First-principles data

Q: What does r2SCAN+rVV10//rev-vdW-DF2 give for the reaction MoCp2Cl2* + BH2* → MoCp2Cl* + BH2Cl* on Mo(110) (remark: this method puts whole depositions too far uphill)?
A: The reaction energy with each species adsorbed separately is -2.41 eV.

Q: What does ωB97M-V//r2SCAN+rVV10 give for the reaction CH3O3S* + H2O → MeSO3H + OH* at a full inhibitor layer of methanesulfonic acid (bound by MeSO3H + OH* → CH3SO3* + H2O; 4.2 per nm²) on a-HfO<sub>2</sub> with a surface OH coverage of 6.7 per nm² (surface cell area 1.19 nm²) (remark: r2SCAN+rVV10 missed its lab check on layers' densities and losses; a higher saddle may lie on the way; one patch of a glass that a learned potential made)?
A: The activation barrier from the adsorbed state is 2.67 eV and the energy of the transition state with respect to the separated reactants is 1.65 eV.

Task: estimate the RPBE//rev-vdW-DF2 result for the cleavage of the acetylacetonate ligand from adsorbed Al(C<sub>2</sub>H<sub>5</sub>)(acac) on Al/Ni-terminated NiAl(110) (both fragments remaining adsorbed) (acac: acetylacetonate).
Answer: intrinsic activation energy of the surface step, from the adsorbed reactant 1.28 eV

Q: What does PBEsol ΔSCF on r2SCAN+rVV10 geometries give for a Ti atom (in C8H23N4Ti; bonded to H and 4 N) of reacted Ti(NMe2)4 (split into C8H23N4Ti (on W) and H (on W)) on uncovered (110) face of tungsten (adsorbed at a surface density of 0.88 × 10¹⁴ per cm²) (remark: its lab check passed, but had no case like this; its calibration, in a metal, may not carry over; other products may be lower; less sure for a transition metal in a compound)?
A: The Ti 2p3/2 core-level binding energy relative to E<sub>F</sub> (calibrated against one experimental peak) is 454.83 eV.

Task: estimate the r2SCAN result for W at the coincidence interface of Ru(0001) with Ta-terminated WC-type TaN(0001) (one solute atom per 1.01 nm², matched at 16:13 surface cells, rotated by 13.9°, TaN strained by 2.2% and 2.2%) (remark: this method missed its lab check; an idealized interface, with no sites tried inside the TaN; the host has moments that may be an artifact; the conductor would break within itself first).
Answer: solute-induced change in the work of separation per solute atom in the Rice-Wang model, solute on the Ru side after fracture (negative = embrittling) -0.34 eV and change in work of separation per unit area (solute on the Ru fracture surface) -0.05 J/m²

Q: What does scalar-relativistic Hartree-Fock give for a pair of neutral F and Br atoms in vacuum (zero of energy at infinitely separated atoms, lowest electronic state obtained) (remark: not checked against measurements)?
A: The pair interaction energy at an interatomic distance of 0.15 Å is 10468.0 eV, the pair interaction energy at an interatomic distance of 0.2 Å is 6064.3 eV, the pair interaction energy at an interatomic distance of 0.25 Å is 3896.0 eV, the pair interaction energy at an interatomic distance of 0.3 Å is 2568.1 eV, the pair interaction energy at an interatomic distance of 0.35 Å is 1745.4 eV and the pair interaction energy at an interatomic distance of 0.4 Å is 1223.0 eV.

Q: What does PBE0-D3(BJ) give for the gas-phase reaction CH2C(NH2)NH2 → CH2CNH2 + NH2 (remark: not checked against measurements)?
A: The ΔH_298K of reaction is 419.6 kJ mol⁻¹ and the entropy change of the reaction at 298 K and 1 bar is 184 J/(mol K).

Q: What does rev-vdW-DF2 give for boron replacing one silicon atom 2.8 Å beneath the C54-phase TiSi<sub>2</sub>(131) surface terminated by silicon and titanium (a < b < c setting) (remark: this method missed its lab check on pure metals)?
A: The E<sub>form</sub>(B_Si) with respect to BH<sub>3</sub>(g) − 3/2 H<sub>2</sub>(g) and solid Si is 0.39 eV and the segregation energy relative to the equivalent site 4.6 Å below the surface (negative if this site is favored) is -0.20 eV.

Task: estimate the r2SCAN result for an O atom (bonded to 1 Ga and 2 Zn; 2.49 Å from the defect) at an O vacancy holding one H (charge -1; as H on metal; the missing O was bonded to 2 Ga and 1 Zn; nearest metals Ga at 1.9 Å, Zn at 1.9 Å, Ga at 2.4 Å, Zn at 3.2 Å and Ga at 3.3 Å) in amorphous gallium zinc oxide with an atomic Ga:Zn ratio of 1:1 (remark: such values missed their lab check; a learned potential made the glass; metals trap two of the electrons, and in HSE06 such forms are almost never as stable as charge +1).
Answer: ¹⁷O NMR quadrupolar coupling parameter C_Q -4.01 MHz and asymmetry η<sub>Q</sub> of the quadrupole coupling tensor 0.52

Task: estimate the HISS result for interstitial fluorine in amorphous indium zinc oxide (In:Zn = 1:2) (site where it relaxes to a fluoride ion in the -1 charge state, d(F–Zn) = 2.02, 2.13, 2.48 Å, E<sub>F</sub> = E<sub>C</sub>, μ_F = ½E(F<sub>2</sub>)) (remark: a learned potential made the glass; not checked against measurements; one site in one model).
Answer: E<sub>f</sub> (q = -1) -3.61 eV

Q: What does r2SCAN give for trivalent Si center back-bonded to two N atoms and one O atom near the Si(001)/Si<sub>4</sub>O<sub>5</sub>N<sub>2</sub> interface (4.1 Å into the amorphous Si4O5N2 from interface 1, total charge 0, reaction: Si-H + H′2 → Si-H′ + HH′) (remark: one path at one site in one model; only H's modes are counted; not checked against measurements)?
A: The zero-point energy contribution to the forward reaction barrier for hydrogen (¹H) is 0.024 eV, the ZPE(TS) − ZPE(initial state), D isotope is 0.017 eV, the zero-point vibrational energy correction to the reverse activation barrier, ordinary hydrogen (¹H) is 0.033 eV, the zero-point energy correction to the reverse barrier for deuterium is 0.023 eV, the ZPE correction to the reaction energy (H) is -0.009 eV and the ΔE<sub>ZPE</sub> (reaction, D) is -0.006 eV.

Task: estimate the r2SCAN result for an In atom (bonded to 5 O; 3.68 Å from the defect) at an O vacancy (charge +2; the missing O was bonded to 1 Ga and 3 Zn; nearest metals Zn at 1.8 Å, Ga at 2.0 Å, Zn at 2.8 Å, Zn at 2.8 Å and In at 3.5 Å) in InGaZnO<sub>4</sub> (amorphous, low density, 5.24 g/cm³) (remark: not checked against measurements; a learned potential made the glass; includes a lasting rearrangement of the glass; without the cell's charged background, about 0.2 eV higher per unit of positive charge; with the core hole its sign may differ).
Answer: initial-state contribution to the In 1s binding energy shift from the average over In atoms in the defect-free film 0.07 eV and In 1s binding energy shift without final-state effects, relative to the same atom in the absence of the defect 0.06 eV